Simulation summary

At the HSE06 on r2SCAN+rVV10 geometries level, an isolated slab with 8 metal-atom layers built from bulk Fm-3m ZrO2 in the (100) orientation (clean slab with symmetry constraints) (remark: not checked against measurements; keeps its phase only while its symmetry is held) shows a surface energy (mean of both faces) of 2.28 J/m2, an energy relative to the bulk monoclinic (P21/c) phase of 629.7 meV per cation and a magnitude of the difference between its faces' vacuum levels of 0.00 eV.